Calculated properties

formula & space group & system & theory & calculated band gap [eV] \\
\hline
(10$\bar{1}$0) Y$_{6}$Ga$_{2}$Al surface & P$\bar{6}$2m & 6.7 Å film & BEEF-vdW & 0.00 \\
Ca2Pd6Si & R-3m & (0001) surface, 20.2 Å film & mBEEF & 0.00 \\